r2SCAN meta-GGA gives Ag_Cd in ZnCdMg2S4 (No. 121) (1 in 5) an energy of substitution of 2.4 eV.
r2SCAN meta-GGA predicts that Ge_Fe in cubic perovskite FeBaO3 (1 in 7) has an energy of substitution of -0.7 eV.
DFT-LDA predicts that Ag substituting for Ni in Ti2Ni2Al (P4/mbm) (1 in 12) (remark: doubtful: it includes the strain energy of another functional's geometry) has an energy of substitution of 1.4 eV.
DFT (PBEsol) gives S_Te in InCuSiTe4 (No. 82) (1 in 20) an energy of substitution of -0.6 eV.
OFR2 gives Al_In in InCu3BaS4 (No. 40) (1 in 4) (remark: doubtful: it includes the strain energy of another functional's geometry) an energy of substitution of -1.3 eV.
SevenNet-l3i5+D3(BJ) (machine-learned potential) gives O_N in Cd2OsC6N6 (No. 162) (1 in 18) an energy of substitution of -1.7 eV.
r2SCAN+SOC predicts that Ge_Al in B20 AlPt (No. 198) (1 in 16) has an energy of substitution of 1.7 eV.
DFT (PBEsol) gives Cd_Mn in FeMnBaAs2 (No. 119) (1 in 5) (remark: doubtful) an energy of substitution of 1.6 eV.
HSE06 hybrid DFT predicts that Mo_Cu in HgCu2SiSe4 (No. 31) (1 in 8) (remark: doubtful: it includes the strain energy of another functional's geometry) has an energy of substitution of 3.7 eV.
r2SCAN meta-GGA gives Nb_Sc in Ir6Sc2B (No. 225) (1 in 8) an energy of substitution of 0.3 eV.
DFT (PBEsol) predicts that S substituting for P in B4PAs2Sb (Pmm2) (1 in 8) has an energy of substitution of 1.8 eV.
MACE-MPA-0 (machine-learned potential) predicts that Zr_Sn in fluorite-type Sn2Pt (1 in 16) has an energy of substitution of -1.3 eV.
r2SCAN+rVV10 gives Pd_Li in h-MnLiBO3 (1 in 6) (remark: not the ground state) an energy of substitution of 5.0 eV.
DFT (PBEsol) gives In_Ti in Pd3Ti2 (No. 12) (1 in 12) an energy of substitution of 0.1 eV.
MACE-MPA-0 (machine-learned potential) gives Al_Si in C40 WSi2 (1 in 18) an energy of substitution of 0.0 eV.
DFT (PBEsol) predicts that C_N (site 4 of 5) in AlGaSc3N5 (No. 160) (1 in 20) has an energy of substitution of 3.8 eV.
PET-OMat-S (machine-learned potential) gives In_Zn in chalcopyrite SnZnAs2 (No. 122) (1 in 8) an energy of substitution of 0.2 eV.
r2SCAN meta-GGA gives Ga substituting for Mn (site 4 of 4) in Mn (I-43m) (1 in 29) (remark: doubtful: the cells may be in different spin or electronic states, so their differences needn't come from the stated change) an energy of substitution of 0.4 eV.
DFT (PBEsol) predicts that In_Au in Al3AuSc2 (No. 166) (1 in 8) has an energy of substitution of 1.4 eV.
HSE06 hybrid DFT gives Ag_Ni in Au6NiMg (No. 123) (1 in 4) an energy of substitution of -0.7 eV.
SOGGA gives Pd_Ag (4-fold site) in Bi4InAg3Sr2 (No. 21) (1 in 9) (remark: doubtful: it includes the strain energy of another functional's geometry) an energy of substitution of -0.4 eV.
HSE06 hybrid DFT predicts that Zn substituting for Au in AuCu4Sn3 (Pmm2) (1 in 4) has an energy of substitution of -0.1 eV.
DFT-LDA gives Au_Rh (next to 2 Cu, 6 Mg and 6 Rh) in CuRh6Mg5 (No. 12) (1 in 12) (remark: doubtful: it includes the strain energy of another functional's geometry) an energy of substitution of -0.8 eV.
HSE06 hybrid DFT predicts that V substituting for Ti (site 3 of 3) in Ti3CrAl2C2 (P3m1) (1 in 12) has an energy of substitution of 0.4 eV.
DFT (PBEsol) gives Na_Bi (site 2 of 2) in rhombohedral BiBaO3 (1 in 8) an energy of substitution of 0.3 eV.
HSE06 hybrid DFT predicts that Sr_La (site 3 of 4) in LaP2 (No. 9) (1 in 8) (remark: doubtful: it includes the strain energy of another functional's geometry) has an energy of substitution of 2.1 eV.
r2SCAN meta-GGA gives Ba_Rb (site 2 of 2) in Rb4CsBr5 (No. 71) (1 in 12) an energy of substitution of 0.8 eV.
vdW-DF2 predicts that Pb_In (site 1 of 2) in GaIn4ScN6 (No. 143) (1 in 12) (remark: doubtful: it includes the strain energy of another functional's geometry) has an energy of substitution of 1.8 eV.
r2SCAN meta-GGA gives Se_Br (site 2 of 2) in TaRb2F2Br4 (No. 12) (1 in 16) an energy of substitution of 0.3 eV.
DFT (PBEsol) gives Cu_Pd in delafossite CoPdO2 (1 in 7) an energy of substitution of 0.1 eV.
BEEF-vdW gives F substituting for N (next to 6 Nb) in ZrNb3N4 (P-6m2) (1 in 16) (remark: doubtful: it includes the strain energy of another functional's geometry) an energy of substitution of 1.3 eV.
MACE-MPA-0+D3(BJ) (machine-learned potential) predicts that Se_S (2-fold site) in KAsS3 (No. 1) (1 in 18) (remark: doubtful: it relaxed to a cell whose proportions differ from the given one's by over 8%) has an energy of substitution of 0.2 eV.